Computed values

With MACE-MPA-0 (machine-learned potential), we obtain for MgHg2Hf3Ti3Ag3 (Cmm2) an energy of formation of -0.11 eV/atom.

With PBEsol, we obtain for a nickel atom occupying an iron lattice site (Ni_Fe) in FeCuCl₃Br (P1) (substitution level 1/4) a net spin moment of the cell of 2 μB and a largest spin moment on one atom of 3.554 μB.

With r²SCAN, we obtain for a neutral scandium vacancy (V_Sc) (site 3 of 3) in Sc₃PTe (P-1) (calculated in a cell of 30 atoms) a mean outward shift of the defect site's first shell of neighbours of -0.012 Å and a largest shift of a host atom of 0.150 Å.

Calculations on AgNi₂Mg₄Li₂ (Cm) with MACE-MPA-0 (machine-learned potential) yield a volume of 16.5 Å³/atom.

With HSE06, we obtain for the Au₂Pd₅Te (1 0 0) surface (I4/mmm) (slab thickness = 6.1 Å) a theoretical band gap of 0.00 eV.

Calculations on the Ni₅Mo (1 0 0) surface (Cmmm) (slab thickness = 5.3 Å) with r²SCAN yield a density of states within about 0.2 eV of the Fermi level of 1.248 states/eV per atom.

With r²SCAN, we obtain for the (100) surface of In2AlPAs2 (I-4m2) (6.2 Å film) an electron affinity of 4.62 eV.

With HISS, we obtain for a (100) slab of Al₃PdSr (about 13 Å thick, with magnesium in place of the outermost aluminum) a theoretical band gap of 0.00 eV.

Calculations on a two-dimensional crystal of Sb₂S₂Te (R3m) (N = 2 layers) with r²SCAN yield a hole mass (harmonic mean over directions) of 0.714 m_e.

Calculations on Pb₃SnSe₂Te₂ (Fmm2) with SCAN+rVV10 yield a volume of 31.6 Å³/atom.

Calculations on a lanthanum atom occupying a barium lattice site (La_Ba) in Nb₅Ba₂O₉ (P4/mmm) (substitution level 1/4) with LDA (remark: doubtful: it includes the strain energy of another functional's geometry) yield a substitution energy of 0.51 eV.

With AM05, we obtain for a silver atom occupying a zinc lattice site (Ag_Zn) in Al₃ZnRu₂ (P4/mmm) (substitution level 1/4) (remark: doubtful) a density of states within about 0.4 eV of the Fermi level of 0.335 states/eV per atom.